Computed values

- LuAg2 (space group P6/mmm, hexagonal): PBEsol lowest zone-centre optic mode frequency (negative when imaginary) 59.41 1/cm
- BaCuPS4 (space group I-4, tetragonal): PBEsol lowest zone-centre optic mode frequency (negative when imaginary) 41.06 1/cm
- H8Ni3P2O12 (space group P21/c, monoclinic): HSE06 lowest zone-centre optic mode frequency (negative when imaginary) 89.09 1/cm
- Li2HgSnS2Se2 (space group Fmm2): PET-MAD-S 1.6 (machine-learned potential) lowest zone-centre optic mode frequency (negative when imaginary) 45.45 1/cm
- KBe4As2P (space group C2/m, monoclinic): SevenNet-0 (machine-learned potential) lowest zone-centre optic mode frequency (negative when imaginary) 48.44 1/cm
- Ta2W3Ru4 (space group P-3m1, trigonal): PET-OMat-S (machine-learned potential) lowest zone-centre optic mode frequency (negative when imaginary) 72.67 1/cm
- BeMn3Te4 (space group P-4m2, tetragonal): SevenNet-0 (machine-learned potential) (remark: not the ground state) lowest zone-centre optic mode frequency (negative when imaginary) 37.36 1/cm
- FeRh2Al4 (space group I4/mmm, tetragonal): MACE-MPA-0 (machine-learned potential) lowest zone-centre optic mode frequency (negative when imaginary) 89.67 1/cm
- Cr4FeAl2O (space group P-3m1): SevenNet-0 (machine-learned potential) (remark: doubtful: it relaxed to a cell whose proportions differ from the given one's by over 8%) lowest zone-centre optic mode frequency (negative when imaginary) -54.29 1/cm
- Al5BNP3As2 (space group Pm, monoclinic): PBEsol lowest zone-centre optic mode frequency (negative when imaginary) 66.29 1/cm
- Pb6S2SeTe3 (space group Pmmm, orthorhombic): PBEsol lowest zone-centre optic mode frequency (negative when imaginary) -65.81 1/cm
- AgAuI4 (space group C2/m, monoclinic): rev-vdW-DF2 lowest zone-centre optic mode frequency (negative when imaginary) 27.60 1/cm, R(589 nm) 12.43 %, 589 nm refractive index 1.367, optical extinction coefficient at a wavelength of 589 nm 0.801, 193 nm refractive index 1.313, optical extinction coefficient at a wavelength of 193 nm 1.337
- Cs3RhClF5 (space group Cm, monoclinic): PET-MAD-S 1.6 (machine-learned potential) lowest zone-centre optic mode frequency (negative when imaginary) 44.21 1/cm
- Lu3HfZn2Al6 (space group R3m, rhombohedral): PET-OMat-S (machine-learned potential) lowest zone-centre optic mode frequency (negative when imaginary) 80.44 1/cm
- SrNi2Ga2 (space group I4/mmm, tetragonal): SevenNet-0 (machine-learned potential) lowest zone-centre optic mode frequency (negative when imaginary) 39.93 1/cm
- C10H10Br2N2 (space group P-1): rVV10 lowest zone-centre optic mode frequency (negative when imaginary) 30.50 1/cm